Relaxed structures from a DFT study of Mo(N(CH3)2)4 adsorbed on Si-terminated Mo5Si3(110)

They can include metastable forms and reference structures, such as a clean host or a free molecule. Learned potentials proposed many of the starting structures, and made any amorphous part.

A slab (C8H24Mo51N4Si40), relaxed in rev-vdW-DF2 with the first 35 atoms held:
127
Lattice="14.0363 0 0 -6.6495 11.9353 0 0 0 25" pbc="T T F"
Si 1.071 0.597 6
Si 3.213 1.79 6
Si 5.356 2.984 6
Si 7.498 4.177 6
Si 9.64 5.371 6
Si -2.254 6.564 6
Si -0.111 7.758 6
Si 2.031 8.951 6
Si 4.173 10.145 6
Si 6.316 11.339 6
Mo 5.286 0.589 7.01
Mo 10.893 0.604 7.01
Mo 1.141 2.991 7.01
Mo 9.571 2.977 7.01
Mo -0.181 5.364 7.01
Mo 5.425 5.378 7.01
Mo -4.326 7.765 7.01
Mo 4.104 7.751 7.01
Mo -5.648 10.138 7.01
Mo -0.042 10.152 7.01
Si 8.089 0.597 7.129
Si -1.662 2.984 7.129
Si 2.622 5.371 7.129
Si 6.907 7.758 7.129
Si -2.845 10.145 7.129
Mo 2.634 0.311 8.058
Mo -0.491 0.882 8.058
Mo 6.918 2.699 8.058
Mo 3.793 3.269 8.058
Mo -2.833 5.086 8.058
Mo 8.078 5.656 8.058
Mo 1.451 7.473 8.058
Mo -1.674 8.043 8.058
Mo 5.736 9.86 8.058
Mo 2.611 10.43 8.058
Mo 7.039 0.008 9.416
Mo 9.14 1.183 9.429
Si 4.842 1.395 9.376
Si 1.585 2.186 9.376
Mo 11.324 2.398 9.428
Mo -0.612 3.572 9.416
Si 9.136 3.79 9.383
Si 5.871 4.573 9.377
Mo 1.567 4.792 9.424
Mo 3.676 5.955 9.419
Si -0.625 6.186 9.381
Si -3.869 6.952 9.379
Mo 5.85 7.178 9.425
Mo 7.964 8.338 9.425
Si 3.647 8.565 9.379
Si 0.402 9.33 9.38
Mo -3.898 9.56 9.419
Mo -1.789 10.724 9.424
Si -6.093 10.943 9.377
Si 4.678 11.726 9.383
Mo 2.651 0.284 10.726
Mo -0.499 0.909 10.731
Mo 6.926 2.672 10.731
Mo 3.776 3.297 10.726
Mo 8.05 5.677 10.726
Mo 5.765 9.839 10.725
Mo 11.209 5.058 10.765
Mo 1.497 7.47 10.765
Mo -1.719 8.046 10.766
Mo 2.605 10.458 10.765
Mo 5.297 0.571 11.722
Mo 10.905 0.626 11.733
Mo 1.13 3.01 11.723
Mo 9.559 2.956 11.733
Mo -0.2 5.318 11.709
Mo 5.412 5.387 11.73
Mo 4.134 7.753 11.716
Mo 9.68 7.763 11.716
Mo -5.635 10.129 11.73
Mo -0.022 10.198 11.709
Si 8.098 0.597 11.835
Si 12.366 2.984 11.836
Si 2.618 5.388 11.823
Si 6.907 7.758 11.84
Si -2.84 10.129 11.823
Si 3.214 1.79 12.745
Si 9.592 5.38 12.73
Si -0.11 7.757 12.662
Si 4.224 10.137 12.728
Si 1.082 0.596 12.753
Si 5.346 2.985 12.753
Si 7.484 4.172 12.757
Si 6.33 11.345 12.757
Si -2.248 6.566 12.89
Si 2.026 8.952 12.89
H 0.615 4.721 14.411
H -0.819 10.814 14.398
N -2.207 6.732 14.784
H 3.073 6.961 14.836
H -3.288 8.569 14.831
N 1.993 8.799 14.785
H -1.601 4.7 14.991
Mo -0.105 7.768 14.986
H 1.395 10.833 14.981
H 9.749 7.11 15.085
H 4.073 8.419 15.083
H 10.712 4.995 15.337
C -3.31 7.577 15.303
C 3.096 7.954 15.304
H 3.116 10.533 15.332
C 0.945 4.869 15.448
C -2.304 5.408 15.446
C 2.094 10.124 15.441
C -1.153 10.671 15.434
H 2.032 4.653 15.485
H -2.239 10.89 15.467
N 0.694 6.232 15.892
N -0.907 9.308 15.883
H 0.435 4.131 16.098
H -0.642 11.41 16.083
H -3.211 7.683 16.394
H 2.999 7.852 16.396
H -2.08 5.51 16.521
H 1.867 10.028 16.516
C 1.019 6.389 17.3
C -1.236 9.158 17.291
H 2.038 6.01 17.508
H -2.254 9.539 17.494
H 0.988 7.447 17.603
H -1.205 8.102 17.599
H 0.316 5.819 17.938
H -0.533 9.73 17.929

A slab (C8H24Mo51N4Si40), relaxed in rev-vdW-DF2 with the first 35 atoms held:
127
Lattice="14.0363 0 0 -6.6495 11.9353 0 0 0 25" pbc="T T F"
Si 1.071 0.597 6
Si 3.213 1.79 6
Si 5.356 2.984 6
Si 7.498 4.177 6
Si 9.64 5.371 6
Si -2.254 6.564 6
Si -0.111 7.758 6
Si 2.031 8.951 6
Si 4.173 10.145 6
Si 6.316 11.339 6
Mo 5.286 0.589 7.01
Mo 10.893 0.604 7.01
Mo 1.141 2.991 7.01
Mo 9.571 2.977 7.01
Mo -0.181 5.364 7.01
Mo 5.425 5.378 7.01
Mo -4.326 7.765 7.01
Mo 4.104 7.751 7.01
Mo -5.648 10.138 7.01
Mo -0.042 10.152 7.01
Si 8.089 0.597 7.129
Si -1.662 2.984 7.129
Si 2.622 5.371 7.129
Si 6.907 7.758 7.129
Si -2.845 10.145 7.129
Mo 2.634 0.311 8.058
Mo -0.491 0.882 8.058
Mo 6.918 2.699 8.058
Mo 3.793 3.269 8.058
Mo -2.833 5.086 8.058
Mo 8.078 5.656 8.058
Mo 1.451 7.473 8.058
Mo -1.674 8.043 8.058
Mo 5.736 9.86 8.058
Mo 2.611 10.43 8.058
Mo 7.039 0.009 9.416
Mo 9.14 1.183 9.428
Si 4.842 1.395 9.376
Si 1.585 2.185 9.376
Mo 11.323 2.397 9.428
Mo -0.612 3.572 9.416
Si 9.136 3.79 9.383
Si 5.871 4.573 9.377
Mo 1.567 4.792 9.424
Mo 3.676 5.956 9.419
Si -0.625 6.186 9.38
Si -3.869 6.951 9.379
Mo 5.85 7.178 9.425
Mo 7.964 8.338 9.425
Si 3.647 8.565 9.379
Si 0.402 9.33 9.38
Mo -3.899 9.56 9.419
Mo -1.789 10.724 9.424
Si -6.093 10.943 9.377
Si 4.678 11.726 9.383
Mo 2.651 0.283 10.726
Mo -0.499 0.909 10.731
Mo 6.926 2.672 10.731
Mo 3.776 3.297 10.726
Mo 8.049 5.677 10.726
Mo 5.764 9.839 10.726
Mo 11.209 5.058 10.766
Mo 1.497 7.47 10.766
Mo -1.719 8.045 10.765
Mo 2.605 10.458 10.766
Mo 5.297 0.572 11.723
Mo 10.905 0.625 11.733
Mo 1.13 3.009 11.722
Mo 9.558 2.955 11.733
Mo -0.2 5.318 11.708
Mo 5.412 5.387 11.73
Mo 4.133 7.753 11.717
Mo 9.681 7.763 11.717
Mo -5.635 10.129 11.731
Mo -0.023 10.198 11.708
Si 8.097 0.597 11.835
Si 12.366 2.984 11.835
Si 2.619 5.388 11.822
Si 6.907 7.758 11.841
Si -2.841 10.128 11.822
Si 3.213 1.79 12.745
Si 9.591 5.379 12.729
Si -0.111 7.758 12.662
Si 4.223 10.137 12.729
Si 1.081 0.596 12.753
Si 5.345 2.985 12.753
Si 7.484 4.171 12.756
Si 6.33 11.345 12.757
Si -2.248 6.563 12.891
Si 2.025 8.952 12.89
H 0.641 4.721 14.394
H -0.866 10.79 14.397
N -2.204 6.707 14.786
N 1.982 8.805 14.786
H 3.08 6.979 14.85
H -3.303 8.532 14.854
H -1.58 4.679 14.965
Mo -0.111 7.756 14.987
H 1.357 10.832 14.969
H 9.751 7.063 15.103
H 4.064 8.448 15.1
H 10.733 4.955 15.325
C -3.312 7.537 15.318
C 3.09 7.974 15.316
H 3.081 10.556 15.326
C 0.968 4.865 15.433
C -2.287 5.375 15.432
C 2.065 10.135 15.434
C -1.191 10.645 15.436
H 2.056 4.66 15.47
H -2.28 10.849 15.475
N 0.702 6.223 15.886
N -0.923 9.288 15.888
H 0.463 4.117 16.076
H -0.686 11.393 16.079
H -3.207 7.636 16.41
H 2.986 7.874 16.407
H -2.056 5.467 16.507
H 1.836 10.042 16.509
C 1.024 6.373 17.296
C -1.243 9.136 17.298
H 2.046 6.004 17.501
H -2.265 9.504 17.506
H 0.979 7.427 17.607
H -1.196 8.082 17.609
H 0.327 5.788 17.929
H -0.546 9.721 17.931

A slab (C8H24Mo51N4Si40), relaxed in rev-vdW-DF2 with the first 35 atoms held:
127
Lattice="14.0363 0 0 -6.6495 11.9353 0 0 0 25" pbc="T T F"
Si 1.071 0.597 6
Si 3.213 1.79 6
Si 5.356 2.984 6
Si 7.498 4.177 6
Si 9.64 5.371 6
Si -2.254 6.564 6
Si -0.111 7.758 6
Si 2.031 8.951 6
Si 4.173 10.145 6
Si 6.316 11.339 6
Mo 5.286 0.589 7.01
Mo 10.893 0.604 7.01
Mo 1.141 2.991 7.01
Mo 9.571 2.977 7.01
Mo -0.181 5.364 7.01
Mo 5.425 5.378 7.01
Mo -4.326 7.765 7.01
Mo 4.104 7.751 7.01
Mo -5.648 10.138 7.01
Mo -0.042 10.152 7.01
Si 8.089 0.597 7.129
Si -1.662 2.984 7.129
Si 2.622 5.371 7.129
Si 6.907 7.758 7.129
Si -2.845 10.145 7.129
Mo 2.634 0.311 8.058
Mo -0.491 0.882 8.058
Mo 6.918 2.699 8.058
Mo 3.793 3.269 8.058
Mo -2.833 5.086 8.058
Mo 8.078 5.656 8.058
Mo 1.451 7.473 8.058
Mo -1.674 8.043 8.058
Mo 5.736 9.86 8.058
Mo 2.611 10.43 8.058
Mo 7.034 0.001 9.421
Mo 9.152 1.17 9.394
Si 4.83 1.399 9.373
Si 1.586 2.19 9.377
Mo 11.324 2.388 9.407
Mo -0.615 3.575 9.422
Si 9.117 3.767 9.374
Si 5.869 4.576 9.377
Mo 1.566 4.792 9.419
Mo 3.67 5.965 9.423
Si -0.618 6.199 9.382
Si -3.861 6.961 9.376
Mo 5.854 7.178 9.425
Mo 7.97 8.333 9.416
Si 3.634 8.559 9.391
Mo -3.893 9.556 9.412
Mo -1.779 10.73 9.421
Si -6.093 10.937 9.373
Si 4.702 11.708 9.369
Si 0.418 9.347 9.451
Mo 2.642 0.297 10.736
Mo -0.483 0.913 10.713
Mo 6.927 2.678 10.723
Mo 3.776 3.303 10.735
Mo 11.207 5.044 10.713
Mo 8.067 5.674 10.722
Mo 1.446 7.461 10.845
Mo -1.669 8.075 10.781
Mo 5.78 9.817 10.758
Mo 2.585 10.418 10.776
Mo 5.284 0.601 11.701
Si 8.126 0.594 11.747
Mo 10.883 0.611 11.681
Mo 1.139 2.988 11.734
Mo 9.569 2.961 11.725
Mo -0.196 5.274 11.694
Mo 5.425 5.386 11.735
Mo 4.18 7.722 11.724
Mo 9.705 7.759 11.718
Mo -5.606 10.127 11.709
Si 12.348 2.951 11.832
Si 2.625 5.374 11.813
Si 6.942 7.757 11.822
Si -2.857 10.136 11.772
Mo -0.07 10.167 12.053
Si -2.265 6.487 12.709
Si 6.343 11.352 12.726
Si 1.072 0.578 12.795
Si 3.223 1.796 12.756
Si 5.358 2.973 12.753
Si 7.496 4.173 12.758
Si 9.633 5.358 12.754
Si 4.266 10.125 12.772
Si -0.097 7.655 12.884
Si 2.187 8.893 12.875
H 7.284 0.802 14.19
N -0.399 10.849 14.165
H 6.57 8.773 14.29
N 5.489 10.595 14.291
H -2.337 10.048 14.444
H 2.011 6.367 14.524
H 11.08 0.449 14.694
Mo 0.824 9.328 14.739
H -2.222 11.812 14.691
H 0.637 5.269 14.84
N 0.127 7.331 14.768
C -1.703 10.848 14.848
H 1.577 11.38 14.776
C 0.528 11.812 14.784
C 6.232 9.536 15.003
C 1.079 6.249 15.094
C 4.948 11.586 15.247
H -1.831 7.926 15.356
H -1.506 6.181 15.509
H 7.116 9.972 15.498
C -1.064 7.187 15.625
H 6.882 0.129 15.814
H 12.42 0.097 15.831
H 3.456 8.003 15.816
H 5.589 9.063 15.758
H -1.568 10.698 15.938
H 4.237 11.097 15.932
H 1.304 6.279 16.172
N 1.821 9.169 16.456
H -0.771 7.327 16.681
C 3.05 8.45 16.733
H 3.814 9.129 17.165
H 2.887 7.645 17.477
H 0.352 10.322 17.454
C 1.319 9.834 17.647
H 2.026 10.61 18.007
H 1.173 9.114 18.476

A slab (C8H24Mo51N4Si40), relaxed in rev-vdW-DF2 with the first 35 atoms held:
127
Lattice="14.0363 0 0 -6.6495 11.9353 0 0 0 25" pbc="T T F"
Si 1.071 0.597 6
Si 3.213 1.79 6
Si 5.356 2.984 6
Si 7.498 4.177 6
Si 9.64 5.371 6
Si -2.254 6.564 6
Si -0.111 7.758 6
Si 2.031 8.951 6
Si 4.173 10.145 6
Si 6.316 11.339 6
Mo 5.286 0.589 7.01
Mo 10.893 0.604 7.01
Mo 1.141 2.991 7.01
Mo 9.571 2.977 7.01
Mo -0.181 5.364 7.01
Mo 5.425 5.378 7.01
Mo -4.326 7.765 7.01
Mo 4.104 7.751 7.01
Mo -5.648 10.138 7.01
Mo -0.042 10.152 7.01
Si 8.089 0.597 7.129
Si -1.662 2.984 7.129
Si 2.622 5.371 7.129
Si 6.907 7.758 7.129
Si -2.845 10.145 7.129
Mo 2.634 0.311 8.058
Mo -0.491 0.882 8.058
Mo 6.918 2.699 8.058
Mo 3.793 3.269 8.058
Mo -2.833 5.086 8.058
Mo 8.078 5.656 8.058
Mo 1.451 7.473 8.058
Mo -1.674 8.043 8.058
Mo 5.736 9.86 8.058
Mo 2.611 10.43 8.058
Mo 7.027 0.018 9.421
Mo 9.141 1.18 9.421
Si 4.816 1.395 9.381
Si 1.614 2.17 9.369
Mo 11.32 2.394 9.422
Mo -0.599 3.564 9.416
Si 9.125 3.78 9.373
Si 5.869 4.569 9.38
Mo 1.571 4.793 9.408
Mo 3.678 5.957 9.423
Si -0.629 6.172 9.373
Si -3.882 6.968 9.384
Mo 5.854 7.169 9.418
Mo 7.963 8.347 9.446
Si 3.67 8.562 9.38
Si 0.401 9.347 9.371
Mo -1.79 10.728 9.421
Si -6.072 10.926 9.426
Si 4.687 11.73 9.379
Mo -3.904 9.561 9.471
Mo 13.524 0.892 10.682
Mo 6.941 2.672 10.722
Mo -2.814 5.05 10.7
Mo 8.094 5.678 10.738
Mo 1.474 7.457 10.719
Mo -1.708 8.048 10.744
Mo 2.594 10.456 10.727
Mo 2.628 0.276 10.807
Mo 3.777 3.298 10.761
Mo 5.773 9.863 10.753
Mo 5.288 0.606 11.716
Mo 10.863 0.613 11.735
Mo 9.575 2.937 11.716
Mo 1.137 3.081 11.666
Mo -0.156 5.369 11.713
Mo 5.442 5.391 11.726
Mo 4.105 7.752 11.733
Mo -0.048 10.144 11.711
Si 8.065 0.58 11.832
Si -1.656 2.981 11.822
Si 2.647 5.393 11.832
Si 6.877 7.743 11.78
Mo 9.728 7.697 11.832
Si -2.833 10.167 11.812
Mo 8.389 10.101 12.05
Si 0.955 0.803 12.702
Si 5.405 2.976 12.726
Si -0.103 7.758 12.749
Si 6.273 11.414 12.731
Si 7.512 4.177 12.753
Si 9.71 5.259 12.762
Si -2.208 6.472 12.769
Si 2.027 8.95 12.755
Si 4.159 10.144 12.757
Si 3.188 1.832 12.88
H 9.037 7.482 13.715
H -3.56 8.653 14.05
N 8.534 9.502 14.192
H -1.398 11.617 14.219
C -4.59 8.377 14.304
H 6.94 8.134 14.549
Mo -4.681 11.461 14.51
N 2.958 1.854 14.718
H 1.005 2.732 14.676
H 6.512 9.837 14.799
H -1.083 9.982 14.827
C 7.315 9.104 14.925
H 2.334 3.881 15
C -1.576 10.946 15.071
H 5.006 1.46 15.171
C 1.967 2.855 15.189
H 6.309 11.919 15.227
H 9.465 7.907 15.307
N -2.991 10.75 15.308
C 4.158 2.024 15.562
H 4.454 3.089 15.603
H 7.546 8.995 16.002
H -1.068 11.36 15.965
N 0.873 0.015 16.059
C 13.466 0.163 16.183
H 1.812 2.738 16.272
H -2.622 8.908 16.31
H 13.224 1.194 16.503
C -3.142 9.872 16.47
H 3.944 1.69 16.591
H -4.197 9.669 16.693
H 6.408 11.406 16.946
H 2.583 0.278 17.29
C 1.49 0.296 17.353
H -2.687 10.34 17.364
H 1.175 1.287 17.73
H -5.483 11.484 18.102
